Simulation summary

NaWCl₆ (space group C2/c, #15) by r2SCAN+U+rVV10 → energy above hull (E_hull) 17 meV per atom, calculated density 3.43 g/cm^3